NbAu [Pmma] (on the lattice of NbPt) was studied in HSE06 (remark: doubtful), where its ⟨v_F⟩ equals 5.316 10⁵ m/s. Within r2SCAN, Al4N3P [P3m1] (at 6 GPa) is found to have a lattice parameter along the a axis of 3.232 Å, a lattice parameter c of 10.64 Å, a density ρ of 3.119 g cm⁻³, a mean nearest-neighbor separation of 1.925 Å, a smallest first-neighbour distance of aluminum of 1.877 Å and a maximum distance from Al to its first-shell neighbors of 1.937 Å. MgZn2O3 [I4/mmm] (-0.8% biaxial strain in the (001) plane) was studied in PBEsol, where its frequency of the lowest Γ-point optical mode (negative values denote imaginary frequencies) equals 125.2 cm^-1, its mean phonon thermal conductivity κ_ph at a temperature of 300 K equals 13.29 W/(m·K), its basal-plane (⊥ c) lattice thermal conductivity at T = 300 K equals 14.79 W/(m·K) and its κ_l,avg (300 K, no isotope scattering) equals 13.50 W/(m·K). BaCu2P4 [I4/mmm] was studied in MACE-MPA-0 (machine-learned potential), where its formation energy equals -0.5 eV per atom. Within r2SCAN, Cu2ZrAs2 [P-3m1] is found to have a frequency of the lowest Γ-point optical mode (negative values denote imaginary frequencies) of 81.31 cm^-1. Within HSE06, Zr4BN3 [Pm-3m] (remark: without LO-TO splitting) is found to have a highest phonon wavenumber at q = 0 (without LO–TO splitting) of 588 cm^-1. Within WC, Hf3Fe2Ni [P4/mmm] is found to have a density of states within about 0.2 eV of the Fermi energy of 0.780 states/eV per atom. Within PBEsol, RuAuO3 [Pmmm] is found to have a frequency of the lowest Γ-point optical mode (negative values denote imaginary frequencies) of 127.5 cm^-1. ordered CaCuSi0.5Ge0.5 [P-6m2] was studied in MS0, where its formation energy equals -0.4 eV per atom. Within PBEsol, layered hexagonal MgMoN2 (+1.6% biaxial strain in the (11-20) plane) (remark: without LO-TO splitting) is found to have a highest phonon wavenumber at q = 0 (without LO–TO splitting) of 757 cm^-1. Zr2V3Ir [R-3m] was studied in rev-vdW-DF2, where its density of states within about 0.2 eV of the Fermi energy equals 0.725 states/eV per atom. Within r2SCAN+rVV10, ordered Ba0.5Sr0.5Ge2As2 [P2/m] (on the lattice of BaSrGe4P4) is found to have a mean nearest-neighbor separation of 2.657 Å and an average As-site bond length (3 nearest neighbors) of 2.554 Å.